With LDA, we obtain for a (100) film of NiAu5 (about 13 Å thick ({100} on the underlying tetragonal axes), with Ag for the outermost Au) a DOS within ~0.2 eV of EF of 0.499 states/eV per atom.
Calculations on the W8Cr (1 1 0) surface [I4/mmm, tetragonal] (film thickness 13.2 Å) with vdW-DF-cx yield a DOS within ~0.2 eV of EF of 0.682 states/eV per atom.